Simulation summary

We ran PBE0@PBE on the (110) surface of orthorhombic tridymite (silica) (C222_1, no. 20) (d_slab = 13.1 Å) and found that its ionization potential is 8.64 eV. In the lab, SiO2 (amorphous) shows an ionisation energy of 9.4 eV.
We ran r2SCAN on a nanosheet of MoSTe (remark: doubtful) and found that its ionization potential is 6.07 eV.
When a (100)-oriented orthorhombic HZO surface (Pmmn, no. 59) (d_slab = 8.9 Å) is calculated with r2SCAN+D3(BJ), the ionization potential is 5.34 eV.
When a (11-20)-oriented rhombohedral Al5P2As3 surface (R3m, no. 160) (d_slab = 6.0 Å) is calculated with PBE+D4, the ionization potential is 5.42 eV.
When a (110)-oriented tetragonal Pb2SSe surface (P4/mmm, no. 123) (d_slab = 9.0 Å) is calculated with PBEsol, the ionization potential is 4.36 eV.
We ran r2SCAN+D3(BJ) on a (11-20)-oriented hexagonal NaAuSe surface (P6_3/mmc, no. 194) (d_slab = 8.8 Å) and found that its ionization potential is 5.40 eV.
When a (11-20)-oriented rhombohedral KO3Br surface (R3m, no. 160) (d_slab = 6.0 Å) is calculated with PBE+D3(BJ), the ionization potential is 6.78 eV.
When the (11-20) surface of CaGa2As2 (R-3m) (8.1 Å film) is calculated with rev-vdW-DF2, the ionization potential is 3.89 eV.
When a (10-10)-oriented aluminum nitride surface (d_slab = 8.1 Å) is calculated with r2SCAN, the ionization potential is 5.81 eV. In experiments on AlN (P63mc), the ionisation energy is 9.5 eV (air-exposed epitaxial film, unchanged after sputter and anneal, synchrotron ARUPS).
When a (001)-oriented monoclinic hafnium titanate surface (P2/c, no. 13) (d_slab = 10.2 Å) is calculated with r2SCAN, the ionization potential is 7.08 eV.
When a (111)-oriented film of rubidium sulfide (≈9 Å thick, Rb → Na substitution at the outermost Rb sites) is calculated with PBE, the ionization potential is 4.14 eV.
We ran PBE on the (010) surface of Si3GeSn2 (Imm2) (8.3 Å film, hydrogen-capped) and found that its ionization potential is 4.41 eV.
We ran HSE06@PBE on a (100)-oriented monoclinic Na3HF2 surface (C2/m, no. 12) (d_slab = 10.0 Å) and found that its ionization potential is 5.32 eV.
We ran AM05 on a (11-20)-oriented rhombohedral Li2NbBiO6 surface (R-3, no. 148) (d_slab = 10.5 Å) and found that its ionization potential is 7.07 eV.
When a (11-20)-oriented trigonal HfZr2S6 surface (P-3m1, no. 164) (d_slab = 9.4 Å) is calculated with PBE, the ionization potential is 5.17 eV.
We ran revPBE+D3(BJ) on a (11-20)-oriented ilmenite-type lithium metaarsenate surface (d_slab = 7.2 Å) and found that its ionization potential is 7.54 eV.
When a nanosheet of monoclinic SnSSe (P2_1/m, no. 11) (layer count 3) is calculated with PBEsol+D3(BJ), the ionization potential is 5.90 eV.
When a (010)-oriented monoclinic CdHgZn2S4 surface (Cm, no. 8) (d_slab = 5.9 Å) is calculated with HSE06@PBE, the ionization potential is 6.73 eV.
When a (010)-oriented monoclinic NbVO5 surface (Cm, no. 8) (d_slab = 7.4 Å) is calculated with PBEsol, the ionization potential is 6.96 eV.
When a (110)-oriented cubic Cs2MoTlF6 surface (Fm-3m, no. 225) (d_slab = 6.8 Å) is calculated with LDA, the ionization potential is 2.94 eV.
When a nanosheet of hexagonal MoSSe (P6_3mc, no. 186) (layer count 2) is calculated with LDA (remark: doubtful), the ionization potential is 4.73 eV.
We ran PBE on the (0001) surface of hexagonal Na3Bi (P63/mmc) (9.6 Å film) and found that its ionization potential is 2.83 eV.
When a (111)-oriented vacancy-ordered double perovskite cesium zirconium iodide surface (d_slab = 13.3 Å) is calculated with HSE06@PBE, the ionization potential is 6.22 eV.
We ran PBE+D3(BJ) on a sheet of BiSbS3 (R3m) (2 layers) (remark: doubtful) and found that its ionization potential is 5.91 eV.